Computed values

Formula	Space group	System	Theory	Mean density of states in a window of roughly ±0.4 eV centred on E$_{F}$ [states/eV per atom]	Elastic strain energy [meV/atom]	Shear stress τ [GPa]
Ti$_{5}$Co$_{6}$Ni	No. 71	shear strain of +2.25% between the [010] and [100] directions	r2SCAN meta-GGA	0.738	1.413	1.648